Computed values

- Si substituting for Co at the asymmetric 61.9° grain boundary (1 -5 5)/(-7 -1 1) (Σ17) in fluorite CoSi2, 1.98 antisite defects per nm², lowest-energy structure found: RPBE (remark: not checked against measurements; a lower structure may exist) per-antisite average segregation energy relative to a bulk CoSi2 substitutional site (negative values favour segregation) -0.63 eV